Calculated properties

With transition-state theory on r²SCAN+rVV10, we obtain for the reaction [C3H7O]* + HfCp(NMe2)3 → NMe2* + [C3H7O]Hf(C5H5)(NMe2)2 (HfCp(NMe2)3 = (cyclopentadienyl)tris(dimethylamido)hafnium) at a full inhibitor layer of isopropanol (bound by iPrOH → C3H7O* + ½ H2; 3.4 per nm²), less one molecule per cell, on bare copper(111) (in-plane cell area 1.48 nm², pressure of the gas 10 Pa) (remark: not checked against measurements; with estimated vibrations) an Ea for desorption of the gaseous product (Arrhenius, 250 °C) of 0.91 eV, a log10(ν_des / s⁻¹) of the gaseous product at 250 °C of 21.6 and a log10 of the desorption rate constant of the gaseous product in s⁻¹ at 250 °C of 12.8.
Calculations on the reaction MoO2Cl2 → MoO2Cl* + Cl* on bare β-Mo2N(001) (1.44 nm² supercell) with rev-vdW-DF2//r²SCAN+rVV10 (remark: not checked against measurements; its electronic state is in doubt; r2SCAN+rVV10's magnetism here may be an artefact; the slab has a lower form) yield a reaction energy before product desorption, relative to the separated reactants of -4.80 eV.
Calculations on the reaction [C6H6N]* + Al(iBu)3 → iBu* + [C6H6N]Al(iBu)2* (Al(iBu)3 = triisobutylaluminium) at a full inhibitor layer of aniline (bound by aniline → C6H6N* + ½ H2; 1.9 per nm²) on bare ruthenium(0001) (in-plane cell area 1.57 nm², pressure of the gas 10 Pa) with transition-state theory on optB88-vdW//r²SCAN+rVV10 (remark: not checked against measurements; a higher saddle may lie on the way; an unconfirmed saddle; with estimated vibrations) yield a log k (base 10, k in s⁻¹) for the surface reaction from the adsorbed state at 250 °C of 6.3.
Calculations on the reaction HfCp2Cl2 → Hf(C5H5)Cl2* + C5H5* (HfCp2Cl2 = dichlorobis(cyclopentadienyl)hafnium) on clean c-TaN(100), distorted (in-plane cell area 1.54 nm², pressure of the gas 10 Pa) with transition-state theory on optB88-vdW//r²SCAN+rVV10 (remark: r2SCAN+rVV10 missed its lab check on sticking probabilities; a higher saddle may lie on the way; a structure isn't fully relaxed; its electronic state is in doubt; the ideal slab's distortion is peculiar to this cell; the product can fall back, so it assumes a further step that takes 1 s; the saddle covers only part of the step; with estimated vibrations) yield a log10 of the net rate per site in s⁻¹ at 150 °C, ignoring competing reactions of 3.6, a log10 of the net rate per site in s⁻¹ at 250 °C, ignoring competing reactions of 3.1, a log10 of the net rate per site in s⁻¹ at 350 °C, ignoring competing reactions of 2.6 and a log10 of the net rate per site in s⁻¹ at 450 °C, ignoring competing reactions of 2.2.
With RPBE//r²SCAN+rVV10, we obtain for the reaction SiC5H14N* → SiC4H12N* + CH* + H* at a full inhibitor layer of (dimethylamino)trimethylsilane (bound by SiMe3(NMe2) → SiC5H14N* + ½ H2; 1.9 per nm²) on bare iridium(111) (1.59 nm² supercell) (remark: r2SCAN+rVV10 missed its lab check on layers' densities and losses) an energy barrier of 0.58 eV.
Calculations on the reaction HfCl4 → HfCl3* + Cl* at a full inhibitor layer of benzoic acid (bound by PhCOOH → C7H5O2* + ½ H2; 2.0 per nm²), less one molecule per cell, on bare W(110) (1.48 nm² cell, gas at 10 Pa) with transition-state theory on optB88-vdW//r²SCAN+rVV10 (remark: not checked against measurements; with estimated vibrations) yield a log k (base 10, k in s⁻¹) for the surface reaction from the adsorbed state at 250 °C of 8.6.
Calculations on the reaction O-H* + HfCp(NMe2)3 → O-Hf(C5H5)(NMe2)2* + HNMe2 (HfCp(NMe2)3 = (cyclopentadienyl)tris(dimethylamido)hafnium) at a full inhibitor layer of (dimethylamino)dimethyl(octyl)silane (bound by SiMe2(nOct)(NMe2) + H* → SiC10H23* + C2H7N; 2.8 per nm²), less one molecule per cell, on amorphous SiO2 with 4.1 OH per nm² (1.45 nm² cell) with r²SCAN+rVV10 (remark: not checked against measurements; an unconfirmed saddle; one patch of a glass that a learned potential made; the reference layer relaxed to a lower form; the slab has a lower form) yield a ΔETS (vs. separated reactants) of 0.07 eV, an energy barrier with respect to the adsorbed state of 0.91 eV and an inhibitor-induced shift in transition-state energy (inhibited minus uninhibited surface, each at its best site) of 1.66 eV.
Calculations on the initial uptake of tricarbonyl(2,3-dimethylbutadiene)ruthenium with no inhibitor on clean Ru(0001) surface versus an a-HfO2 surface with 6.7 OH groups per nm² (precursor partial pressure 10 Pa) with transition-state theory on r²SCAN+rVV10 (no better than guessing on published processes) (remark: this method missed its lab check on sticking probabilities; first steps on ideal surfaces, not a film's selectivity; one patch of a glass that a learned potential made; this approach missed its lab check on selectivity; uptake on HfO2 may be too low; uptake on Ru(0001) may be too high) yield a log10 of the uptake rate ratio of Ru(0001) to HfO2 at 150 °C of 14.6, a log10 of the uptake rate ratio of Ru(0001) to HfO2 at 250 °C of 12.8 and a log10 of the uptake rate ratio of Ru(0001) to HfO2 at 350 °C of 11.6.
Calculations on the reaction C4H9S* → C4H9* + S* at a full inhibitor layer of butanethiol (bound by BuSH → C4H9S* + ½ H2; 6.1 per nm²) on bare cobalt(0001) (1.47 nm² supercell) with transition-state theory on rev-vdW-DF2//r²SCAN+rVV10 (remark: r2SCAN+rVV10 missed its lab check on layers' densities and losses; other bonds change too; the products may lie far above their lowest places; with estimated vibrations) yield a lg(k_rev/s⁻¹), T = 250 °C of 12.6.
With ωB97M-V//r²SCAN+rVV10, we obtain for the reaction Ge-H* + Si3H8 → Ge-SiH(SiH3)2* + H2 on Si0.5Ge0.5(100)(2×1) at 1 ML H coverage (one H on each dimer atom) (1.22 nm² supercell) (remark: not checked against measurements; one random arrangement of the alloy) a reaction energy before product desorption, relative to the separated reactants of -0.72 eV, a net reaction energy with reactants and products at infinite separation of -0.62 eV and a product desorption energy of 0.10 eV.
Calculations on the reaction [C5H7N2]* + Ru(tmm)(CO)3 → [C5H7N2]Ru(tmm)(CO)2* + CO (Ru(tmm)(CO)3 = tricarbonyl(trimethylenemethane)ruthenium) at a full inhibitor layer of 1,3-dimethylimidazol-2-ylidene (bound by IMe → C5H7N2* + ½ H2; 3.4 per nm²) on TiN (100), bare (in-plane cell area 1.78 nm², pressure of the gas 10 Pa) with transition-state theory on optB88-vdW//r²SCAN+rVV10 (remark: not checked against measurements; from a constrained structure, not a true saddle; its electronic state is in doubt; the final products' energy is unknown; with estimated vibrations) yield a log10 of the net rate per site in s⁻¹ at 150 °C, ignoring competing reactions of -41.0, a log10 of the net rate per site in s⁻¹ at 250 °C, ignoring competing reactions of -33.6 and a log10 of the net rate per site in s⁻¹ at 350 °C, ignoring competing reactions of -28.6.
Calculations on the reaction Mo(MeCp)(CO)(NO)* + H2 → MoH(CO)(NO)* + MeCpH on amorphous MoO3 with 4.1 OH per nm² (a model of molybdenum's native oxide), carrying the product of Mo(MeCp)(CO)2(NO) → Mo(MeCp)(CO)(NO)* + CO (1.46 nm² supercell) with r²SCAN+rVV10 (remark: not checked against measurements; one patch of a glass that a learned potential made; the precursor's own reaction is doubtful) yield a reaction energy before product desorption, relative to the separated reactants of 0.48 eV.
With rev-vdW-DF2//r²SCAN+rVV10, we obtain for the reaction [C2H6N]* + MoO2Cl2 → Cl* + [C2H6N]MoO2Cl at a full inhibitor layer of (dimethylamino)trimethylsilane (bound by SiMe3(NMe2) + F* → C2H6N* + SiC3H9F; 2.5 per nm²) on amorphous HfO2 with a surface F density of 6.7 nm⁻² (1.19 nm² supercell) (remark: not checked against measurements; one patch of a glass that a learned potential made; the slab has a lower form) a reaction energy before product desorption, relative to the separated reactants of 0.01 eV and a net reaction energy with reactants and products at infinite separation of -0.62 eV.
Calculations on tetrakis(dimethylamido)titanium adsorbed on Ru(0001) surface covered by disordered RuO2 with 3.8 OH/nm² (Ru native-oxide model) (1.57 nm² supercell) with transition-state theory on rev-vdW-DF2//r²SCAN+rVV10 (remark: not checked against measurements; includes a change of the surface's moments; includes a rearrangement of the surface; its electronic state is in doubt; one patch of a glass that a learned potential made) yield an Arrhenius activation energy for molecular desorption (250 °C) of 2.47 eV, a log10(k_des/s⁻¹) for molecular desorption at 150 °C of -6.0, a log10(k_des/s⁻¹) for molecular desorption at 250 °C of -0.4, a log10(k_des/s⁻¹) for molecular desorption at 350 °C of 3.4 and a log10(k_des/s⁻¹) for molecular desorption at 450 °C of 6.1.
Calculations on the reaction C4H9S* → C4H9* + S* at a full inhibitor layer of butanethiol (bound by BuSH → C4H9S* + H*; 2.5 per nm²) on bare TiC(100) (1.21 nm² cell) with optB88-vdW//r²SCAN+rVV10 (remark: r2SCAN+rVV10 missed its lab check on layers' densities and losses) yield an energy barrier of 0.65 eV.
Calculations on the reaction Ru(chd)(CO)2* + H2 → Ru(chd)(CO)2(H2) (which leaves the surface) on AlN(0001), with NH2 on three in four of the top Al atoms and NH3 on the rest, carrying the product of Ru(chd)(CO)3 → Ru(chd)(CO)2* + CO (1.00 nm² supercell) with optB88-vdW//r²SCAN+rVV10 (remark: not checked against measurements; a barrierless path may exist; the polar slab has an unscreened field; the surface rearranged as it relaxed) yield an energy barrier with respect to the adsorbed state of 0.47 eV and a ΔETS (vs. separated reactants) of 0.11 eV.
Calculations on the reaction [C5H7O2]* + TiCl4 → Cl* + [C5H7O2]TiCl3* at a full inhibitor layer of acetylacetone (enol) (bound by Hacac + OH* → C5H7O2* + H2O; 2.0 per nm²), less one molecule per cell, on OH-terminated amorphous TiO2 (4.1 OH nm⁻²) (in-plane cell area 1.46 nm², pressure of the gas 10 Pa) with transition-state theory on rev-vdW-DF2//r²SCAN+rVV10 (remark: not checked against measurements; from a constrained structure, not a true saddle; one patch of a glass that a learned potential made; with estimated vibrations) yield a log k (base 10, k in s⁻¹) for the surface reaction from the adsorbed state at 250 °C of 7.2.
Calculations on the initial uptake of bis(ethylcyclopentadienyl)ruthenium with no inhibitor on Ge(100)-(2×1), with one H on each dimer atom versus methylated amorphous SiO2 (a model of SiOCH), with 2.8 Si-CH3 and 1.4 OH per nm² (precursor partial pressure 10 Pa) with transition-state theory on r²SCAN+rVV10 (no better than guessing on published processes) (remark: this method missed its lab check on sticking probabilities; first steps on ideal surfaces, not a film's selectivity; one patch of a glass that a learned potential made; the slab may have a lower form; this approach missed its lab check on selectivity; uptake on SiOCH may be too high) yield a log10 of the ratio of the uptake rate on H-terminated Ge to that on SiOCH at 250 °C of 1.7 and a log10 of the ratio of the uptake rate on H-terminated Ge to that on SiOCH at 350 °C of 1.5.
Calculations on the reaction Ru(tmm)(CO)3 → Ru(tmm)(CO)2* + CO (Ru(tmm)(CO)3 = tricarbonyl(trimethylenemethane)ruthenium) on Si(110), with one H on each top Si atom (1.25 nm² cell) with ωB97M-V//r²SCAN+rVV10 (remark: r2SCAN+rVV10 missed its lab check on barriers) yield an energy barrier with respect to the adsorbed state of 1.70 eV and a ΔETS (vs. separated reactants) of 1.26 eV.
With r²SCAN+rVV10, we obtain for tetrakis(dimethylamido)hafnium adsorbed on a full inhibitor layer of acetic acid (bound by AcOH → C2H3O2* + ½ H2; 7.2 per nm²), less one molecule per cell, on bare platinum(111) (1.67 nm² supercell) (remark: not checked against measurements; the inhibitors move aside, over an unknown barrier) an energy of molecular adsorption, with negative values meaning bound of -1.23 eV.
With RPBE//r²SCAN+rVV10, we obtain for the reaction C3H9Si* → CH3* + C2H6Si* at a full inhibitor layer of (dimethylamino)trimethylsilane (bound by SiMe3(NMe2) → SiC3H9* + C2H6N*; 1.3 per nm²) on bare TiSi2 (C54) (001) (1.57 nm² supercell) (remark: r2SCAN+rVV10 missed its lab check on layers' densities and losses; the products may lie far above their lowest places; the slab has a lower form) a reaction energy ΔE, products in the adsorbed state of 0.63 eV.
With transition-state theory on optB88-vdW//r²SCAN+rVV10, we obtain for the reaction C8H11O3Si* + H* → C8H12O3Si at a full inhibitor layer of trimethoxy(phenyl)silane (bound by SiPh(OMe)3 + H* → SiC8H11O2* + CH4O; 1.8 per nm²) on OH-terminated amorphous Al2O3 (7.2 OH nm⁻²) (1.11 nm² supercell) (remark: r2SCAN+rVV10 missed its lab check on layers' densities and losses; one patch of a glass that a learned potential made; the slab has a lower form) an Arrhenius activation energy of the forward reaction at 250 °C of 0.49 eV, a common logarithm of the forward-reaction rate coefficient in s⁻¹ at 250 °C of 8.2, a lg(k_rev/s⁻¹), T = 250 °C of 12.7, an Ea for desorption of the gaseous product (Arrhenius, 250 °C) of 1.54 eV and a log10 of the desorption rate constant of the gaseous product in s⁻¹ at 250 °C of 5.3.
With optB88-vdW//r²SCAN+rVV10, we obtain for the reaction MoO2Cl2 → MoO2Cl* + Cl* at a full inhibitor layer of aniline (bound by aniline → C6H6N* + ½ H2; 3.9 per nm²), less one molecule per cell, on Mo(110)-(2×1)-O (0.5 ML, threefold hollow sites) (1.82 nm² supercell) (remark: not checked against measurements; the inhibitors move aside, over an unknown barrier) a reaction energy before product desorption, relative to the separated reactants of -1.20 eV.
With HSE06-D3(BJ)//r²SCAN+rVV10, we obtain for bis(ethylcyclopentadienyl)ruthenium adsorbed on a full inhibitor layer of 3-hexyne (bound by hexyne + H* → C6H11*; 2.7 per nm²), less one molecule per cell, on amorphous WO3 with 4.1 OH per nm² (a model of tungsten's native oxide) (1.46 nm² cell) (remark: not checked against measurements; one patch of a glass that a learned potential made) an energy of molecular adsorption, with negative values meaning bound of -1.03 eV.
With rev-vdW-DF2//r²SCAN+rVV10, we obtain for MoO2Cl2 adsorbed on a full inhibitor layer of aniline (bound by aniline → C6H6N* + ½ H2; 4.3 per nm²), less one molecule per cell, on NiAl (110), bare (0.92 nm² supercell) (remark: not checked against measurements) an energy of molecular adsorption, with negative values meaning bound of -1.93 eV.
With HSE06-D3(BJ)//r²SCAN+rVV10, we obtain for the reaction Ru(C6H6)* + H2 → RuH(C6H6·H)* on hydroxylated monoclinic ZrO2(-111), with 4.5 bridging OH per nm², carrying the product of Ru(C6H6)(chd) → Ru(C6H6)* + chd (1.33 nm² supercell) (remark: not checked against measurements; a lower path may exist) an energy barrier with respect to the adsorbed state of 0.46 eV and a ΔETS (vs. separated reactants) of 0.27 eV.
Calculations on the reaction [C8H17O3P]H* + HfCl4 → [C8H17O3P]HfCl3* + HCl at a full inhibitor layer of octylphosphonic acid (bound by OctPO3H2 + NH2* → PC8H18O3* + NH3; 4.3 per nm²) on a-Si3N4 slab terminated by NH2 (4.3 nm⁻²) and NH (4.3 nm⁻²) (1.16 nm² supercell) with HSE06-D3(BJ)//r²SCAN+rVV10 (remark: not checked against measurements; from a constrained structure, not a true saddle; its edge-sharing tetrahedra may be unusually reactive; one patch of a glass that a learned potential made; the slab has a lower form; the top may be a constrained point on the way into the layer) yield a ΔETS (vs. separated reactants) of 1.06 eV.